r2SCAN+rVV10 predicts that cristobalite-type BAsO₄ has a crystallographic density Dx of 3.71 g/cm³, an energy relative to competing phases of -53 meV/atom and a cohesive energy of 5.33 eV atom⁻¹. Experiment gives it a density of 3.64 g/cm³. r2SCAN+U+rVV10 gives F3 Mn1 in P2₁2₁2₁ a bulk modulus K of 35 GPa. r2SCAN+U gives Ba1 Cu1 Fe1 O3 in Cmce a calculated smallest direct gap of 2.16 eV. HSE predicts that LiMnP in Pbam has a calculated energy band gap of 1.18 eV. r²SCAN predicts that Mg1 Se3 Zn2 in Imm2 has a magnetization M of 0.00 μB per atom. r²SCAN gives In1 N5 Zr3 in Cmc2₁ a magnetization M of 0.00 μB per atom. r²SCAN predicts that S3 Sr4 in R3̄m has a mean atomic volume of 31.8 Å³ per atom. r²SCAN predicts that Ca1 Cu1 Ge1 Li1 Se4 in I4̄ has a heat of formation of -0.98 eV atom⁻¹. r2SCAN+rVV10 gives Rb12AlGe4NbS18 in Cm a crystallographic density Dx of 3.07 g/cm³ and a cohesive energy of 3.77 eV atom⁻¹. r2SCAN+U predicts that Fe1 Na2 O7 Sc3 in P6₃/mmc has a magnetization M of 0.00 μB per atom. r²SCAN predicts that the (1 0 1) facet of Mn4 Pd3 Pt1 in I4/mmm has a surface energy per unit area of 1.62 J/m2. r2SCAN+rVV10 predicts that RuInAs2 in Pmn21 has a heat of formation of -0.33 eV atom⁻¹. r²SCAN predicts that Cr4 Ga3 N3 V2 in Cmcm has a crystallographic density Dx of 6.66 g/cm³, an energy relative to competing phases of 60 meV/atom, a cohesive energy of 4.45 eV atom⁻¹ and a D(EF) of 0.41 per eV per atom. GGA-PBEsol predicts that Al1 Ga3 Ge4 Li4 in P4̄m2 has a mean atomic volume of 17.5 Å³ per atom. r²SCAN gives Al1 Bi1 O3 in P2₁ a mean atomic volume of 14.7 Å³ per atom. r2SCAN+rVV10 gives Cl9 Ga2 K1 Te6 in P1 a G of 3 GPa and an elastic modulus (E) of 8 GPa. r2SCAN+rVV10 predicts that Fe1 Pb2 Sb1 in P1̄ has a heat of formation of 0.03 eV atom⁻¹. r2SCAN+rVV10 gives ScWAs3 in C2/m a crystallographic density Dx of 7.94 g/cm³, an energy relative to competing phases of 224 meV/atom, a cohesive energy of 4.84 eV atom⁻¹ and a D(EF) of 0.41 per eV per atom. r²SCAN predicts that Ga1 Ir4 Mn3 in P6̄m2 has a magnetization M of 0.00 μB per atom. PBEsol+DMFT at 600 K with a fixed double counting gives C3 Hf1 Ti2 in Immm a magnetic-ion PDOS normalized to the total DOS at the poorer DMFT gap edge (0 when the gap is absent or determined by a wide band) of 0.00 %. r2SCAN+DMFT at 600 K with a fixed double counting, paramagnetic predicts that Co3Pt2Cu3 in P4mm (double counting: fixed, bands: r2scan, kelvin: 600) has a DMFT bandgap Eg in the PM phase of 0.0 eV, a largest screened local moment along one axis from paramagnetic DMFT of 0.96 Bohr magnetons and a largest instantaneous local magnetic moment along one axis from DMFT of 1.64 Bohr magnetons. r²SCAN predicts that Cu1 H6 Ra1 Rh1 in P2₁2₁2₁ has a heat of formation of -0.35 eV atom⁻¹. r2SCAN+rVV10 predicts that Bi1 Hf1 In1 Se1 in Cm has a mean atomic volume of 25.1 Å³ per atom. r²SCAN predicts that Gd2 H1 I4 Li1 in Pmma has a heat of formation of -1.25 eV atom⁻¹.